Simulation summary

formula	space group	theory	result	experiment
Sc₈OsSi₇O₂₈	No. 8	r2SCAN0	theoretical density 3.89 g/cc; E_compound − E_competing phases 54 meV atom⁻¹	-
CeZn₅	No. 191	r2SCAN+rVV10	theoretical density 7.57 g/cc; E_compound − E_competing phases -1 meV atom⁻¹; cohesive energy 2.43 eV/atom; DOS at the Fermi level 0.55 per eV per atom	-
Na₂MgAlF₇	No. 74	r2SCAN+rVV10	theoretical density 3.03 g/cc; E_compound − E_competing phases -1 meV atom⁻¹; cohesive energy 4.89 eV/atom	density = 2.97 g/cm³ (weberite, calculated from unit cell, X-ray cell)
Rh2SnAs	Pmn21	r²SCAN	theoretical density 9.80 g/cc; E_compound − E_competing phases 48 meV atom⁻¹; cohesive energy 4.78 eV/atom; DOS at the Fermi level 0.19 per eV per atom	-